DFT results

At the EAM (force field) level, the (100) surface plane of 2H Cu$_3$Al martensite (6.4 Å film) shows a surface energy of 1.20 J/m2.

At the LDA level, the N$_{i}^{0}$ defect in Ga$_2$InN$_3$ (P3m1) (24-atom cell, from the pure elements) (remark: doubtful: it includes the strain energy of another functional's geometry) shows a formation energy of 3.38 eV.

At the GGA-PBEsol level, D019 Fe3Ga (P63/mmc) shows a lattice constant a of 5.094 Å and a lattice constant c of 4.110 Å.

At the LDA level, the (010) surface of CdZnO2 (Pmc21) (6.0 Å film) shows an electron affinity of 5.43 eV.

At the rigid-ion Morse (force field) level, the (100) surface plane of TiSiO$_4$ (Cmmm) (9.5 Å film) shows a surface energy of 2.02 J/m2.

At the GGA-PBE level, the (11$\bar{2}$0) surface plane of In$_2$AsSb (P3m1) (6.8 Å film) shows a mean distance to the nearest neighbour of 2.715 Å, a distance between the film's outermost nuclei of 5.238 Å and a shortest distance between two atoms of 2.642 Å.

At the GGA-PBEsol level, a neutral Ag vacancy (site 1 of 2) in 4H-Ag (P63/mmc) (36-atom cell) (remark: doubtful) shows a density of states within about 0.4 eV of the Fermi level of 0.291 states/eV per atom.

According to PET-OMat-S (machine-learned potential), the V$_{Se}^{0}$ defect (site 3 of 6) in Cd$_3$HgZn$_2$Se$_6$ (P3m1) (36-atom cell, from the pure elements) has a formation energy of 1.65 eV.

At the GGA-PBE level, the (001) surface plane of GeSb (Fm$\bar{3}$m) (5.7 Å film) shows a density of states within about 0.2 eV of the Fermi level of 0.369 states/eV per atom.

According to r2SCAN+SOC, the (110) surface plane of TiZrN$_2$ (P4/mmm) (8.8 Å film) has a density of states within about 0.2 eV of the Fermi level of 0.422 states/eV per atom.

Experimentally, SiO2 (phase not stated) has an electron affinity of 0.9 eV. According to HSE06@PBE, the (110) surface plane of stishovite (SiO$_2$) (5.9 Å film) has an electron affinity of 3.22 eV.

When MgO (Fm-3m) is measured, the electron affinity is 1 eV. According to GGA-PBE, the (001) surface of MgO (Fm-3m) (16.8 Å film) has an electron affinity of 1.49 eV.